{"compound": "isolated slab with 6 metal-atom layers built from bulk ferroelectric Pca21 HfO₂ in the (001) orientation", "system": "polar axis [001], 1 × (O → NH) per side per 26 Å², surfaces named by the polarization before relaxation", "method": "r²SCAN+rVV10", "remark": "not checked against measurements; the film left that phase as it relaxed, and what it became depends on the search", "bulk-referenced out-of-plane strain between cation planes 1 and 2 (labeled from the face with positive bound polarization charge) [%]": 3.9, "bulk-referenced out-of-plane strain between cation planes 2 and 3 (labeled from the face with positive bound polarization charge) [%]": 4.6, "bulk-referenced out-of-plane strain between cation planes 3 and 4 (labeled from the face with positive bound polarization charge) [%]": 4.4, "bulk-referenced out-of-plane strain between cation planes 4 and 5 (labeled from the face with positive bound polarization charge) [%]": 4.6, "bulk-referenced out-of-plane strain between cation planes 5 and 6 (labeled from the face with positive bound polarization charge) [%]": 3.9}
{"compound": "2H-WS2", "space_group": "P63/mmc", "system": "Pd on W's site", "method": "HSE06", "most positive thermodynamically stable charge state [e]": 0.00}